We ran B3LYP-D4/C-PCM with 12 explicit outer waters on aqueous-phase [La(C5H7O2)(H2O)7]2+ (tricapped trigonal prismatic, singlet, ligand bound by 2 carbonyl O; ligand, in any protonation state: acetylacetonate) and found that its mean bond length from La to the ligand's carbonyl O is 2.548 Å, its mean bond length ⟨La–Ow⟩ is 2.693 Å, its no. of H-bonds donated to outer H₂O is 11 and its number of HOH···solute hydrogen bonds from the outer waters is 7.